DFT results

Calculations on Ga on Al's site next to Si on Al's site in α-Al2O3 (R-3c) (charge 0, spin 1/2, about C3 symmetry, nucleus: Ga with 3 O at 1.96 Å, part of the defect and with the most spin) with PBEsol on HSE06 geometries (remark: this charge is never the stable one; the isotropic part lacks core polarization) yield a gallium-69 contact hyperfine constant of 7766 MHz and a ⁶⁹Ga anisotropic hyperfine parameter b (A∥ = a + 2b) of 4.57 MHz. Calculations on a surface Zr atom (bonded to 6 O, and to O of the adsorbate; 1.1 Å below the adsorbate-free surface's top heavy atom; one of 3 alike) beside reacted Ti(OiPr)4 (split into C9H21O3Ti (on O and Zr) and C3H7O (on Zr)) on bare monoclinic ZrO2(-111) (coverage 0.56 per nm²) with HSE06 ΔSCF on r²SCAN+rVV10 geometries (remark: its lab check passed, but had no case like this; its calibration, in a metal, may not carry over; other products may be lower; less sure for a transition metal in a compound) yield a Zr 3d5/2 core-level binding energy (CLBE, from the surface's pre-adsorption vacuum level, aligned to one measured peak) of 186.73 eV. With transition-state theory with Eckart tunneling on ωB97M-V//ωB97X-D3(BJ), we obtain for the homogeneous gas reaction MoOCl4 + HBr → Mo(OH)BrCl4 (addition route) (remark: not checked against measurements; may be far slower at low pressure) a log10 of the ratio of reaction rate to collision rate at 100 °C in the high-pressure limit of -20.1, a log10 of the ratio of reaction rate to collision rate at 200 °C in the high-pressure limit of -16.8, a log10 of the ratio of reaction rate to collision rate at 300 °C in the high-pressure limit of -14.5 and a log10 of the ratio of reaction rate to collision rate at 400 °C in the high-pressure limit of -13.0. Calculations on the reaction Te (adatom) + As (top layer) → Te (top layer) + As (adatom) (an adatom's exchange into the top layer) on clean AlAs(110) (1.36 nm² cell) with ωB97M-V//r²SCAN+rVV10 (remark: not checked against measurements) yield an activation barrier of 0.70 eV and a reverse activation barrier Ea(rev) of 0.50 eV.